When coplanar Cl_Se–V_Se defect pair in 2D 2H-WSe2 (free-standing monolayer) is calculated with r2SCAN+rVV10, the thermodynamically stable charge state with the Fermi level at mid-gap is 0.00 e.
When O2_S defect in free-standing single-layer 2H-MoS2 is calculated with HSE06, the thermodynamically stable charge state with the Fermi level at mid-gap is 0.00 e and the only stable charge state is 0.00 e.
When an adjacent V_W–H_ad pair in a free-standing 2H-WS2 monolayer is calculated with r2SCAN+rVV10, the thermodynamically stable charge state with the Fermi level at mid-gap is 0.00 e.
When Si on Mo's site in free-standing monolayer 2H-MoTe2 is calculated with r2SCAN+rVV10, the thermodynamically stable charge state with the Fermi level at mid-gap is 0.00 e.
We ran r2SCAN+rVV10 on C on B's site beside P on N's site in free-standing monolayer h-BN and found that its thermodynamically stable charge state with the Fermi level at mid-gap is 0.00 e.